Calculated properties

Al2 Cu1 in I4/mcm, #140, Cr_Cu
functional: PBEsol on r2SCAN geometries
local magnetic moment on Cr: 1.64 μ_B